DFT results

| Compound | System | Functional | Remark | Result |
|---|---|---|---|---|
| hydrogen-passivated silicon (111) surface outside the reaction site | reaction Si2H6(g) → Si2H5* + H* (dissociative adsorption) at two neighbouring top atoms (bare Si and bare Si), A = 1.15 nm² per surface cell | transition-state theory on rev-vdW-DF2//r2SCAN+rVV10 | r2SCAN+rVV10 missed its lab check on barriers; the saddle may be that of another motion | common logarithm of the barrier-crossing frequency per free site, in s⁻¹, from the gas at 1 Torr and 600 °C 4.2; common logarithm of the barrier-crossing frequency per free site, in s⁻¹, from the gas at 1 Torr and 800 °C 3.8; common logarithm of the barrier-crossing frequency per free site, in s⁻¹, from the gas at 1 Torr and 1000 °C 3.6; log₁₀ of the first-order rate constant for reaction from the adsorbed state, in s⁻¹, at 400 °C 11.5; log₁₀ of the first-order rate constant for reaction from the adsorbed state, in s⁻¹, at 600 °C 11.5; log₁₀ of the first-order rate constant for reaction from the adsorbed state, in s⁻¹, at 800 °C 11.6 |
| zinc-blende GaAs | Ba-on-Ga substitution, Δμi = 0 for all elements, relative to the elemental phases | rev-vdW-DF2 with HSE06 band edges | not converged with the cell's size; not checked against measurements | ΔHf (EF = E_VBM + Eg/2) 1.37 eV; q minimizing the formation energy E_f(q) at EF = Eg/2 above the VBM -1 e |
| a-In–Ga–Zn–O with cation ratio In:Ga:Zn = 2:1:1 | In atom (with a share of the trapped electrons; neighbours O at 2.17, 2.18 and 2.44 Å; H at 2.10 Å; nearest metal In at 3.03 Å; 1.89 Å from the defect) at an O vacancy holding one H (charge -1; as H on metal; the missing O was bonded to 2 In and 1 Ga; nearest metals In at 1.9 Å, Ga at 2.1 Å, In at 2.3 Å, Zn at 2.7 Å and Zn at 3.2 Å) | DFT-r2SCAN | a learned potential made the glass; it may ionize in a larger cell; metals trap two of the electrons, and in HSE06 such forms are almost never as stable as charge +1 | additional s electron count in the atom's sphere compared with its defect-free value 0.17 |
| O diffusion along the Σ11 [1-10] symmetric tilt boundary with a (113) boundary plane in fcc Rh | - | RPBE | the same calculation in r2SCAN missed its lab check | segregation energy from the Rh lattice interior, most stable bulk site as reference (negative = stable segregation) -0.55 eV |
| α-cristobalite SiO2(101) with 4.9 single silanols per nm² | reaction O-MoCl4* + H2 → O-MoHCl3* + HCl (co-reactant's ligand exchange; following O-H* + MoCl5 → O-MoCl4* + HCl; the grafted Mo is bonded to one O of the surface), 1.63 nm² cell | rev-vdW-DF2//r2SCAN+rVV10 | not checked against measurements | adsorption energy before reaction (negative if bound) -0.08 eV; reaction energy from separated reactants to separated products 0.95 eV; E(adsorbed products) − E(separated reactants), before desorption 0.68 eV; E_des of the gaseous product 0.27 eV |
| the reaction CH3C(CH)CH2* → CH3C(CH)CH* + H* on W(110) | - | r2SCAN+rVV10//rev-vdW-DF2 | the same calculation in rev-vdW-DF2 missed its lab check | intrinsic activation energy of the surface step, from the adsorbed reactant 0.32 eV |
| gas-phase dissociative ionization e⁻ + nPrSH → C2H5 + CH2SH⁺ + 2 e⁻ | parent molecule: 1-propanethiol | B2GP-PLYP-D3(BJ)//ωB97X-D3(BJ) | not checked against measurements | thermodynamic threshold (T = 0 K) 10.92 eV |
| gas-phase abstraction from RuF5 by atomic hydrogen to form RuF4 and HF | - | PBE0-D3(BJ)//ωB97X-D3(BJ) | the same calculation in ωB97M-V missed its lab check on activation energies | activation enthalpy at 298 K (from separated reactants, quintet path) -34.1 kJ/mol |
| ferroelectric Pca2_1 Hf0.5Zr0.5O2(111) film sandwiched between Ru(0001) electrodes under short-circuit conditions | 6 cation planes thick, ordered alloy, hcp Ru strained to fit the film, abrupt single-domain model, polarization counted from cubic fluorite, with Al in place of all the outermost cations and 1/2 O removed for each outermost cation at its top interface | PBEsol on r2SCAN+rVV10 geometries | not checked against measurements; such voltages were far off in lab checks, mostly with the wrong sign | V_built-in (top-electrode minus bottom-electrode electron barrier, zero electric displacement) 0.00 V |
| Br/Al3Sc(111) adlayer system with atomic Br on the mixed Al/Sc termination | in-plane cell area 1.16 nm² | rev-vdW-DF2 | - | φ (coverage 0.9 nm⁻²) 4.50 eV; Bader net charge per adsorbed species (mean) at 0.9/nm² -0.73 e; φ (coverage 1.7 nm⁻²) 4.54 eV; Bader net charge per adsorbed species (mean) at 1.7/nm² -0.74 e; φ (coverage 3.4 nm⁻²) 4.73 eV; Bader net charge per adsorbed species (mean) at 3.4/nm² -0.73 e |
| gas-phase reaction ZnCl(OMe) → ZnCl + OMe | - | a collision-limit estimate on CCSD(T)//PBE0-D3(BJ) | not checked against measurements | log10 of an upper bound on the high-pressure rate constant in s⁻¹ at 200 °C -21.6; log10 of an upper bound on the high-pressure rate constant in s⁻¹ at 300 °C -14.8; log10 of an upper bound on the high-pressure rate constant in s⁻¹ at 400 °C -9.9 |
| cubic diamond (C) | substitutional N next to a H interstitial defect, S = 1/2 center, net charge +1, symmetry ~C3v | PBEsol on HSE06 geometries | - | total spin-up minus spin-down population of the C atoms 0.68 electrons; total spin-up minus spin-down population of the H atoms 0.13 electrons; total spin-up minus spin-down population of the N atoms 0.20 electrons |
| amorphous oxide of In and Ga in the atomic ratio 1:5 | O atom (bonded to 1 In and 2 Ga; 2.92 Å from the defect) at an O vacancy (charge 0; the missing O was bonded to 3 Ga; nearest metals Ga at 1.5 Å, Ga at 1.6 Å, Ga at 2.3 Å, In at 3.1 Å and Ga at 3.4 Å) | LAK on r2SCAN geometries | such values missed their lab check; a learned potential made the glass; the sign means little, as η is near 1 | nuclear quadrupole coupling constant C_Q of ¹⁷O 5.03 MHz |
| a-In–Ga–Zn–O with cation ratio In:Ga:Zn = 10:1:1 | O atom (bonded to 2 In and 1 Ga at 1.83 to 2.13 Å) (the lower in coupling of 2 such), melt-quench model no. 1, without defects | LAK on r2SCAN geometries | such values missed their lab check; a learned potential made the glass; the sign means little, as η is near 1 | nuclear quadrupole coupling constant C_Q of ¹⁷O -3.80 MHz |
| an O vacancy in amorphous In-Ga-Zn oxide (In:Ga:Zn = 1:1:2) | 162-atom sample no. 7, Fermi level at the conduction band minimum, against ½O2 | DFT-r2SCAN | a learned potential made the glass; not checked against measurements | lowest defect formation energy over all sites, charge state +2 2.24 eV; lowest defect formation energy over all sites, charge state 0 2.75 eV |
| reaction Ru(cymene)(chd)* → Ru(cymene)* + chd* on Ru(0001) precovered with 0.6 cymene per nm² | 1.59 nm² cell, chd: 1,3-cyclohexadiene, cymene: p-cymene | RPBE//rev-vdW-DF2 | DFT didn't follow the whole path; the saddle is mainly another motion than the bond's breaking; the reactant is unbound in this method, so this means little | intrinsic activation energy of the surface step, from the adsorbed reactant 3.98 eV |